Simulation summary

Crystal, Symmetry, System, Method, Remark, Result
MgHf2Ni4Al, P-3m1, -, DFT (PBEsol), -, density of states within about 0.2 eV of the Fermi level 0.639 states/eV per atom
Mg8Si8SeO23, Pm, -, DFT (r2SCAN), -, calculated gap between filled and empty levels 4.604 eV
LaTa2Ru3, P4/mmm, -, DFT (PBEsol), without LO-TO splitting, top optical phonon 221 cm⁻¹
In4GaTe5(010) slab, Immm, 9.2 Å thick layer, DFT (PBEsol), -, work function 4.5 eV
Hf8C3N2, C2/m, "S substituting for C (site 2 of 2), 1 in 6", r2SCAN+D3(BJ)+SOC, -, density of states within about 0.4 eV of the Fermi level 0.426 states/eV per atom
ZrTi4Se10, P-3m1, -, DFT (LDA), -, density of states within about 0.4 eV of the Fermi level 0.400 states/eV per atom
Ca5Ga3, Fmmm, "strontium incorporated on the calcium sublattice (4-fold site), 1/20 substitution", r2SCAN+SOC, doubtful: it includes the strain energy of another functional's geometry, substitution energy 0.2 eV
Ge3AsP2, C2/m, "Sb substituting for Ge (next to 1 Ge and 3 P), 1 in 18", HSE06+D3(BJ), -, calculated widest gap near the Fermi level 0.599 eV; calculated gap between filled and empty levels 0.000 eV
BaPtSn3, I4mm, "gallium incorporated on the tin sublattice (8-fold site), 1/15 substitution", hybrid DFT (HSE06), -, density of states within about 0.4 eV of the Fermi level 0.298 states/eV per atom
BaCa4Zn(110) slab, P4/mmm, 8.1 Å thick layer, DFT (LDA), -, work function 2.8 eV
CdHgZn2S4, I-4, -, rMS-RPBEl, -, calculated band gap 1.3 eV
Sr5Al5Sn, P-6m2, "mercury incorporated on the aluminum sublattice (3-fold site), 1/20 substitution", hybrid DFT (HSE06), doubtful, substitution energy -0.3 eV